Computed values

| Formula | Space group | System | Method | Remark | Energy of substitution [eV] |
|---|---|---|---|---|---|
| orthorhombic SnSi₂Ge₃ | Pmm2, #25 | Al replacing Sn (site 2 of 2), 1-in-8 replacement | HSE | - | 0.17 |
| trigonal NbMoSi₂C₄ | P3m1, #156 | Sb replacing Si (site 1 of 2), 1-in-8 replacement | HSE | doubtful: the cell isn't fully relaxed | 2.73 |
| rhombohedral Mn₅Al₈ | R3m, #160 | Ni replacing Mn (next to 8 Al and 4 Mn), 1-in-10 replacement | PET-OMat-S (machine-learned potential) | - | -0.41 |
| rhombohedral tin(IV) sulfide (SnS₂) | R3̄m, #166 | Si replacing Sn (site 1 of 2), 1-in-12 replacement | r2SCAN+rVV10 | - | 0.20 |
| C40 chromium disilicide | P6₂22, #180 | Ir replacing Si, 1-in-18 replacement | GGA-PBEsol | - | 1.82 |
| CdHg3SeTe3 | Amm2 | Bi substituting for Hg (next to 1 Se and 3 Te), 1 in 12 | r²SCAN | - | 1.03 |
| PdZnF6 | R-3 | Ga substituting for Zn, 1 in 4 | TM | doubtful: it includes the strain energy of another functional's geometry | -1.41 |
| tetragonal SrCa₁₁ | P4/mmm, #123 | Y replacing Ca (site 3 of 5), 1-in-22 replacement | AM05 | doubtful: it includes the strain energy of another functional's geometry | 0.41 |
| stannite-type CuZn₂InS₄ | - | Hg replacing Zn, 1-in-8 replacement | MACE-MPA-0 (machine-learned potential) | - | 1.44 |
| delafossite AgAlO2 | R-3m | S substituting for O, 1 in 26 | GGA-PBEsol | doubtful: the cell isn't fully relaxed | 3.78 |
| rhombohedral Nb₆C₃N | R3, #146 | P replacing C (site 1 of 3), 1-in-12 replacement | PET-MAD-S 1.6 (machine-learned potential) | - | 1.02 |
| rhombohedral graphite (carbon) | R3̄m, #166 | S substitutional, 1-in-50 replacement | LDA | doubtful: it includes the strain energy of another functional's geometry | 3.60 |
| ferroelectric lithium metatantalate | R3c, #161 | P replacing O, 1-in-24 replacement | r2SCAN+D3(BJ)-ATM | - | 7.90 |
| PbNbF6 | Fm-3m | Bi substituting for Nb, 1 in 4 | BEEF-vdW | doubtful: it includes the strain energy of another functional's geometry | 0.98 |
| trigonal Li₂Sb | P31c, #159 | Cd replacing Li (13-fold site), 1-in-36 replacement | LDA | doubtful: it includes the strain energy of another functional's geometry | 0.65 |
| tetragonal Mn₂Ga₃ | P4/m, #83 | Zn replacing Ga (next to 8 Ga and 4 Mn), 1-in-18 replacement | GGA-PBEsol | - | -0.08 |